DFT results

formula & system & theory & remark & electronic dielectric constant along a & high-frequency relative permittivity ε∞ in the b direction & ε^∞_cc \\
\hline
anatase polymorph of TiO2 doped substitutionally with 1 Y (for Ti) and interstitially with 1 H per 16 formula units & lowest-energy configuration found, zero stress, space group Pm, axes of the ideal anatase cell with a ≤ b & PBEsol on r2SCAN+rVV10 geometries & this method missed its lab check & 6.38 & 6.50 & 5.95 \\
RP-type layered perovskite Ca2HfO4 & film orientation: (001), biaxial strain: -2%, space group: Pbca, axes: ideal Ruddlesden-Popper cell, a ≤ b & PBEsol & the same calculation in PBEsol on the r2SCAN+rVV10 structure missed its lab check & 4.08 & 4.08 & 4.02 \\
perovskite SrTiO3 & (001) film clamped to the lattice of LaNiO3, space group I4cm, pseudocubic axes a ≤ b & PBEsol & the same calculation in PBEsol on the r2SCAN+rVV10 structure missed its lab check & 6.20 & 6.20 & 5.63 \\
Ge-doped anatase TiO2 (2 Ge replacing Ti per 8 f.u.) & single SQS, zero stress, space group C2/m, ideal anatase axes with a ≤ b & LDA & the same calculation in PBEsol on the r2SCAN+rVV10 structure missed its lab check & 6.05 & 6.01 & 5.79 \\
Sc-doped rutile TiO2 with 2 Sc replacing Ti and 1 O vacancy per 8 formula units & lowest-energy ordering sampled, (001) thin film, biaxial misfit strain of 0%, Imm2 structure, undistorted rutile axes labeled so that a ≤ b & LDA & the same calculation in PBEsol on the r2SCAN+rVV10 structure missed its lab check & 5.84 & 5.84 & 6.52 \\
perovskite (SrTiO3)_8 containing 7 substitutional Zr at Ti positions & unstressed P-1 structure, one quasi-random configuration, a ≤ b ≤ c in pseudocubic notation & PBEsol & the same calculation in PBEsol on the r2SCAN+rVV10 structure missed its lab check & 4.82 & 4.84 & 4.86 \\
anatase TiO2 with 1 Sc for Ti and 1 Ta for Ti in 16 formula units & lowest arrangement found, stress-free, space group Pmm2, the ideal anatase cell's axes a ≤ b & LDA & the same calculation in PBEsol on the r2SCAN+rVV10 structure missed its lab check & 6.60 & 6.58 & 5.99 \\
Be-doped rock-salt MgO (5 Be replacing Mg in 16 formula units) & one SQS supercell relaxed to zero stress, P1 symmetry, pseudocubic a ≤ b ≤ c & LDA & the same calculation in PBEsol on the r2SCAN+rVV10 structure missed its lab check & 3.13 & 3.12 & 3.13 \\
RP-type layered perovskite Sr2ZrO4 & fully relaxed, space group P42/ncm, axes of the ideal Ruddlesden-Popper cell with a ≤ b & LDA & the same calculation in PBEsol on the r2SCAN+rVV10 structure missed its lab check & 4.23 & 4.23 & 4.18 \\
Sn-substituted Ruddlesden-Popper Sr4Ti3O10 (1 Sn on Ti sites per 2 f.u.) & fully relaxed, space group C2/m, axes of the ideal Ruddlesden-Popper cell with a ≤ b & LDA & the same calculation in PBEsol on the r2SCAN+rVV10 structure missed its lab check & 5.36 & 5.36 & 5.21 \\
La-doped rutile TiO2 with 2 La replacing Ti and 1 O vacancy per 8 formula units & most energetically favorable configuration examined, (101) film epitaxially constrained to the MoO2 lattice, symmetry P1, ideal rutile parent-cell axes & PBEsol on r2SCAN+rVV10 geometries & this method missed its lab check; the rutile cell is probably only metastable; the rutile cell is partly reconstructed; for one orientation of the dopants & 5.07 & 5.09 & 5.46 \\
rutile TiO2 with 1 Ti replaced by Hf in a supercell of 8 formula units & monoclinic Cm structure, (110) film constrained to the MoO2 lattice, directions refer to the ideal rutile cell, taking a ≤ b & PBEsol on r2SCAN+rVV10 geometries & this method missed its lab check; for one orientation of the dopants & 6.14 & 6.14 & 7.65 \\